First-principles data

Crystal, System, Functional, Remark, "Zn 2p binding energy shift scatter (1σ, 8 sites where the selected atom is Zn) [eV]"
amorphous InGaZnO4 of low density (4.75 g/cm³), metal with a share of the trapped electrons at interstitial H (charge -1; with two electrons trapped on metals), HSE06 ΔSCF on r2SCAN geometries, not checked against measurements; a learned potential made the glass; some sites may ionize in a larger cell; some sites aren't minima in HSE06; some sites include a lasting rearrangement of the glass; most sites are probably less stable than at charge +1, 0.25